DFT results

crystal; space group; system; theory; result
MnIr3Al2; P-3m1, trigonal; (10-10)-oriented surface, thickness t = 11.0 Å; GGA-PBEsol; "mean nearest-neighbour distance 2.508 Å; distance between the top and bottom atomic planes of the slab 9.681 Å; shortest nearest-neighbor distance 2.397 Å"
Cu3SbS4; Pmn21, orthorhombic; zirconium at the copper position (site 2 of 2), 1-in-12 replacement; r2SCAN meta-GGA; "cell parameter a 7.470 Å; lattice constant b 6.549 Å; c 6.483 Å; mean dopant-site bond length (CN = 4) 2.474 Å; ΔV_atom/V_atom 2.326 %"
AuAsTe; C2/m; (100) surface, 11.5 Å film; r2SCAN meta-GGA; surface energy 0.38 J m⁻²
cubic Laves phase YbPt2; -; -; v2-sregTM; density of states within about 0.4 eV of the Fermi energy 0.588 states/eV per atom
Cu6SnWSe8; F-43m; -; DFT-LDA; calculated E_LUMO − E_HOMO 0.000 eV
Al3B5N5P3; Cm, monoclinic; -; HSE06+D3(BJ); me* 0.86 mₑ
PbF3; Fm-3m, cubic; -; GGA-PBEsol; "hole eff. mass (directional harmonic avg.) 0.871 mₑ; polycrystalline shear modulus in the Voigt-Reuss-Hill approximation 14.96 GPa; Young's modulus (Voigt–Reuss–Hill average) 40.87 GPa; C11 132.9 GPa; C12 9.63 GPa; C44 2.37 GPa"
Ni5GeAs2; -; (001) film, about 11 Å thick (on the ordered crystal's own axes), with P for the outermost As; DFT-LDA; density of states within about 0.2 eV of the Fermi energy 0.588 states/eV per atom